Simulation summary

| Compound | Space group | Case | Method | Remark | Result | observed |
|---|---|---|---|---|---|---|
| Si3C | P63mc | - | rev-vdW-DF2 | - | atomic volume 14.9 Å^3/atom | - |
| Pb₂SeSn₂Te₃ | R3m | - | PBEsol | doubtful: the gap is so narrow that the bands may be crossed or inverted | calculated bandgap 0.13 eV | - |
| Ca₂GeSe₄Sn | P2/m | - | HSE06 | - | calculated bandgap 1.50 eV | - |
| Ba3SrNb2O9 | P-3m1 | +1.2% biaxial strain in the (0001) plane | LDA | - | strain energy 2.415 meV per atom; avg. in-plane stress (+ = tension) 2.123 GPa | - |
| SnTaV₂ | Cmcm | - | BEEF-vdW | - | density of states within about 0.2 eV of the Fermi energy 0.897 states/eV per atom | - |
| AlLaMgMn₂ | I-4m2 | - | optB88-vdW | - | density of states within about 0.2 eV of the Fermi energy 0.806 states/eV per atom; spin polarisation of the electronic states near the Fermi level -7.49 %; largest atomic spin magnetic moment 1.248 μ_B | - |
| AsGe₂P₂SbZn₂ | P1 | - | HSE06 | without LO-TO splitting | highest-frequency Γ mode without LO–TO splitting 375 1/cm | - |
| Pb2HgZnS4 | P3m1 | - | MACE-MPA-0 (machine-learned potential) | - | atomic volume 28.9 Å^3/atom | - |
| AlGaO₃ | R-3 | - | r2SCAN | - | formation enthalpy -2.73 eV per atom | - |
| BCd₂Cl₂O₃Rb | R32 | - | PBEsol | - | hole eff. mass (directional harmonic avg.) 2.117 m₀; modulus of rigidity (Hill average) 8.56 GPa; Hill-averaged Young's modulus 22.87 GPa; stiffness matrix element C11 57.92 GPa; stiffness matrix element C12 24.27 GPa; stiffness matrix element C13 15.02 GPa | - |
| Ge₃S₃SeSn | R3m | - | BEEF-vdW | - | calculated Eg (direct) 0.288 eV | - |
| Mn₂OsSi | F-43m | - | LDA | not the ground state; doubtful: it includes the strain energy of another functional's geometry | formation enthalpy -0.04 eV per atom | - |
| Hf5TiS6 | P-62m | - | PET-OMAD-S (machine-learned potential) | - | wavenumber of the lowest-lying optical phonon at the Brillouin zone centre (negative if imaginary) 123.3 1/cm | - |
| ordered Mg₀.₂Zn₀.₈O | C2/m | - | DD-RSH-CAM | - | calculated bandgap 4.70 eV | Mg0.2Zn0.8O (alloy, wurtzite, P63mc): optical gap = 3.75 eV (film, 300 K, nominal composition, Mg fraction 0.1725 by EDX, Tauc plot of absorption) |
| AuSbSr | P-6m2 | +1.6% uniaxial strain along [11-20] | PBEsol+D3(BJ) | - | calculated bandgap 0.00 eV | - |
| As₂In₃ | R-3m | - | GFN1-xTB (tight binding) | without LO-TO splitting | highest-frequency Γ mode without LO–TO splitting 221 1/cm | - |
| hcp Au | P63/mmc | - | r2SCAN | - | out-of-plane (c-axis) ρλ product 8.936 10⁻¹⁶ Ω m² | - |
| CuLaSi | P-6m2 | on the lattice of LaZnSi | HSE06 | - | magnetic moment per atom 0.06 μ_B/atom | - |
| MoSi₂Ta₃ | Fmm2 | - | MACE-MPA-0 (machine-learned potential) | - | formation enthalpy -0.49 eV per atom | - |
| AuBa₂CuP₂ | P-6m2 | - | PET-OMat-S (machine-learned potential) | - | formation enthalpy -0.80 eV per atom | - |
| Ca₆Se₅ | C2/m | - | MACE-MPA-0+D3(BJ) (machine-learned potential) | - | Debye temperature from elastic constants 317.3 K | - |
| CuRuY | Imma | - | r²SCAN+SOC | - | atomic volume 17.0 Å^3/atom | - |
| N₃Nb₂Ti | P6₃mc | - | PBEsol | - | formation enthalpy -1.07 eV per atom | - |
| Sc3Cu2Zn | P4/mmm | - | LDA | - | formation enthalpy -0.29 eV per atom | - |